Crystal, Space group, System, Method, Remark, Result
ferroelectric orthorhombic (Pca2_1) Hf₀.₅Zr₀.₅O₂(111) sandwiched between short-circuited Pt(111) electrodes, -, "6 cation planes thick, ordered alloy, fcc Pt strained to fit the film, abrupt single-domain model, polarization counted from cubic fluorite, with Nb in place of all the outermost cations and 1/2 O added for each outermost cation at its top interface", RPBE on r²SCAN+rVV10 geometries, "not checked against measurements; an electrode reconstructed; rough, as the potential in the film isn't linear; such voltages were far off in lab checks, mostly with the wrong sign", built-in potential at zero displacement field (top minus bottom electron barrier) -0.44 V
second intermediate in the aqueous cleavage of the Si-N bond of Si(NH2)F2-N(SiH3)2 (a cluster model of silicon nitride) by F⁻ with NH4⁺, -, "3 further explicit waters, etchant at 1 mol/L, its parts already together, associative path; at this point: adduct", ωB97M-V/SMD//B3LYP-D4, -, WBI(Si–N_leaving) 0.76; net atomic charge of the silicon centre from intrinsic atomic orbitals 1.96 e; partial charge on the leaving nitrogen from intrinsic atomic orbital analysis -1.32 e
"HfO₂(1̄11) (monoclinic, hydroxylated, 2.3 terminal OH nm⁻² + 2.3 bridging OH nm⁻²)", -, "C atom (in C9H16HfN2; bonded to 3 H and N; one of 3 alike) of the adsorbed product of the step O-Hf(C5H5)(NMe2)2* + O → O-Hf(C5H5)(NMe2)(NMeCH2)* + OH (earlier: HfCp(NMe2)3 binds at O-H and loses NMe2 as HNMe2), adsorbed at a surface density of 0.76 × 10¹⁴ per cm²", r²SCAN ΔSCF on r²SCAN+rVV10 geometries, not checked against measurements; the product may have lower forms, BE(C 1s) − BE(C 1s of C bound to 3 H and one N in gas-phase HfCp(NMe2)3) -0.46 eV; initial-state component of the C 1s chemical shift with respect to C with one N and 3 H neighbours in cyclopentadienyl tris(dimethylamino)hafnium vapour 0.59 eV; relaxation contribution to the C 1s XPS chemical shift relative to carbon bonded to 3 H and one N in gas-phase tris(dimethylamido)cyclopentadienylhafnium -1.05 eV
a single Zr adatom at a close-packed step of W(110), -, -, RPBE, the same calculation in r2SCAN+rVV10 missed its lab check on barriers, "Ed on the upper terrace (hop mechanism) 0.436 eV; hop barrier for an adatom attached at the step's foot, moving along the step 0.564 eV; barrier for adatom descent by rolling over the step edge, from the upper-edge site 1.625 eV; Ehrlich–Schwoebel barrier for hopping (step-descent saddle energy minus terrace saddle energy) 1.597 eV; Ea for step descent by exchange (initial state at the upper step edge) 1.612 eV; ESB for descent by exchange (descent transition state relative to terrace transition state) 1.584 eV"
HfZrO4, Pc, "Mg on Hf's site next to Ti on Hf's site, an ordered alloy, in its lowest form at each charge", DD-r²SCAN, the pair may not be bound; its two charges lie on unlike sites or axes; not checked against measurements, (2-/3-) thermodynamic transition level above the valence band edge 4.45 eV; pressure coefficient of the energy separation from the VBM up to the (-2/-3) level 24 meV/GPa; pressure derivative of the (-2/-3) level depth below the conduction-band minimum -11 meV/GPa
chlorine substituting for oxygen in amorphous indium zinc oxide with In:Zn = 5:1, -, "O site, pre-defect bonds to In of 2.04/2.07/2.11 Å, EF = EC, vs. ½Cl₂ and ½O₂", HSE06 (relaxed in HSE06), a learned potential made the glass; not checked against measurements; one site in one model; it settled at another place or with other bonds, E^f (q = +1) 0.28 eV
amorphous Ga₂O₃, -, "O atom (bonded to 3 Ga; 3.48 Å from the defect) at an O vacancy (charge +2; the missing O was bonded to 3 Ga; nearest metals Ga at 1.9 Å, Ga at 2.4 Å, Ga at 2.7 Å, Ga at 3.0 Å and Ga at 3.2 Å)", LAK on r²SCAN geometries, such values missed their lab check; a learned potential made the glass, ¹⁷O quadrupole coupling C_Q (eQV_zz/h) 4.81 MHz
"Zn and Ge co-doped wurtzite GaN (25% and 25% of cation sites, respectively)", -, "stress-free, Ga₂₄Zn₁₂Ge₁₂N₄₈ SQS supercell, one configuration", LDA, not checked against measurements, clamped static relative permittivity perpendicular to the c axis 10.75; static dielectric constant along c at fixed strain 11.63